Task: estimate the DFT (r2SCAN) result for Zn₂PdO₄ [#74].
Answer: rms vibrational amplitude of O in the a direction at 298 K 0.078 angstrom, √⟨u_b²⟩ of O at 298 K 0.071 angstrom and root mean square atomic displacement (O, ∥ c, 298 K) 0.075 angstrom

Task: estimate the r2SCAN+rVV10 result for ordered CaSe₀.₈S₀.₂ [#71].
Answer: rms vibrational amplitude of S in the a direction at 298 K 0.088 angstrom, √⟨u_b²⟩ of S at 298 K 0.093 angstrom and root mean square atomic displacement (S, ∥ c, 298 K) 0.089 angstrom